With HSE12s, we obtain for NbMo2Al8 (C2/m) an electronic DOS in a window of about ±0.4 eV centered on the Fermi energy of 0.298 states/eV per atom.
Calculations on a trigonal MgBe2N2(10-11) slab (P-3m1) (film 6.8 angstroms in thickness) with HISS yield a calculated direct band gap of 4.205 eV.
Calculations on As on the S site (As_S) in monoclinic RaS2 (C2/c) (site fraction 1/16) with r2SCAN meta-GGA yield a calculated ε(lowest unoccupied) − ε(highest occupied) of 0.492 eV.
Calculations on Ge on the As site (Ge_As) in trigonal BaMgAsH (P3m1) (site fraction 1/9) with HSE06 hybrid DFT (remark: doubtful) yield a calculated largest Eg near the Fermi energy of 1.025 eV.
With BLYP, we obtain for a monoclinic Ba2N2F(010) slab (C2/c) (film 8.2 angstroms in thickness) a VBM depth below vacuum of 0.43 eV.
Calculations on Mn substituting for Co (next to 5 Co and 8 Fe) in Fe6Co4PdNi (P4mm) (25% Mn) with v2-sregTM yield an electronic DOS in a window of about ±0.4 eV centered on the Fermi energy of 0.843 states/eV per atom, a spin polarization around the Fermi energy of -42.06 %, a total spin moment ms of the cell of 23.17 μB and a maximum local spin moment of 2.899 μB.
With DFT (PBEsol), we obtain for neutral interstitial H (H_i) in monoclinic La4SnAsS2 (P2/m) (supercell size: 32 atoms) an electronic DOS in a window of about ±0.4 eV centered on the Fermi energy of 0.370 states/eV per atom.
Calculations on Ca on the Mg site (Ca_Mg) in tetragonal Mg2AuIn (P4/mmm) (site fraction 1/16) with DFT (PBEsol) yield an electronic DOS in a window of about ±0.4 eV centered on the Fermi energy of 0.354 states/eV per atom.
Calculations on a cubic MgMnRhPt(110) slab (F-43m) (film 8.6 angstroms in thickness) with r2SCAN meta-GGA (remark: doubtful: it includes the strain energy of another functional's geometry) yield a γ_surf of 1.75 J m-2.
With HSE06 hybrid DFT, we obtain for neutral interstitial N (N_i) in half-Heusler YbPtSb (vs. pure elements, 24 atoms/cell) (remark: doubtful: it includes the strain energy of another functional's geometry) an E_f of 1.83 eV.
With r2SCAN meta-GGA, we obtain for tetragonal KCo2Se2 (I4/mmm) (remark: doubtful: it relaxed to a cell whose proportions differ from the given one's by over 8%) a bulk modulus B of 42 GPa.
Calculations on a neutral Sb-on-In antisite in Ni6In2SnSb (P-6m2) (30-atom cell, from the pure elements) with AM05 (remark: doubtful: it includes the strain energy of another functional's geometry) yield an E_f of -0.68 eV.
Calculations on the (100) surface of Li2EuGeS4 (I-42m) (16.2 Å film) with DFT (PBEsol) yield a net magnetization of 0.87 μB/atom.
Calculations on a (100)-cut slab of Fe4Ni5 (~11 Å slab cut parallel to {110} of the cubic parent structure, with Co occupying the outermost Fe sites) with HISS yield an electronic DOS in a window of about ±0.2 eV centered on the Fermi energy of 0.221 states/eV per atom, a spin polarization around the Fermi energy of 7.30 % and a maximum local spin moment of 3.355 μB.
With MACE-MPA-0 (machine-learned potential), we obtain for the neutral Ir vacancy (V_Ir) (site 1 of 5) in tetragonal ScHf3Ir12 (P4/mmm) (vs. pure elements, 32 atoms/cell) an E_f of 2.49 eV.
Calculations on the (100) surface of GdCu2Si2 (I4/mmm) (5.9 Å film) with r2SCAN meta-GGA (remark: doubtful) yield an electronic DOS in a window of about ±0.2 eV centered on the Fermi energy of 0.490 states/eV per atom.
With PET-OMat-S (machine-learned potential), we obtain for monoclinic Co4Al2SiGe3 (Cm) an E_f of -0.35 eV atom⁻¹.
With DFT (PBEsol), we obtain for the (11-20) surface of SrPtSb (P-6m2) (11.3 Å film) an electronic DOS in a window of about ±0.2 eV centered on the Fermi energy of 0.500 states/eV per atom.
With r2SCAN meta-GGA, we obtain for monoclinic Ga3Al3N2P4 (Pm) a calculated largest Eg near the Fermi energy of 0.587 eV and a calculated ε(lowest unoccupied) − ε(highest occupied) of 0.587 eV.
With DFT (PBEsol), we obtain for Cu substituting for Cd in CdSiP2 (I-42d) (1 in 8) a substitutional energy of 0.78 eV.
With TM, we obtain for B on the C site (B_C) (next to 3 Ta and 3 V) in rhombohedral HfTaVC2 (R3m) (site fraction 1/14) an electronic DOS in a window of about ±0.4 eV centered on the Fermi energy of 0.478 states/eV per atom.
Calculations on monoclinic CaLa2RuO6 (P2_1/c) with r2SCAN meta-GGA yield a length of lattice vector a of 5.695 Å, a unit-cell parameter b of 5.897 Å and a length of lattice vector c of 9.865 Å.
Calculations on Al on the Si site (Al_Si) in tetragonal Co2HfSi2 (I4/mmm) (site fraction 1/10) with r2SCAN meta-GGA yield a length of lattice vector a of 3.716 Å, a length of lattice vector c of 9.560 Å, an average of the 5 shortest interatomic distances from the doping site of 2.294 Å and a volume change per atom of 1.026 %.
With rVV10, we obtain for a two-dimensional crystal of monoclinic NbWMoSe6 (Cm) (1-layer) an electronic DOS in a window of about ±0.2 eV centered on the Fermi energy of 0.546 states/eV per atom.